DFT results

LaAgPb [P6_3mc], (11-20) face, 7.3 Å film by r2SCAN+SOC (remark: doubtful: the gap is so narrow that the bands may be crossed or inverted) → computed smallest valence-to-conduction band gap at the same k-point 0.102 eV